Computed values

DFT-r2SCAN run on LaScO3 [R3c] finished: magnetization M = 0.00 Bohr magnetons per atom
DFT-r2SCAN run on UCoC2 [P4/nmm] finished: magnetization M = 0.00 Bohr magnetons per atom
DFT-r2SCAN run on RaBa2PbTe4 [Cmmm] finished: magnetization M = 0.00 Bohr magnetons per atom
DFT-r2SCAN run on Nd4Ti3O12 [R-3] (remark: 4f moments left out) finished: magnetization M = 0.00 Bohr magnetons per atom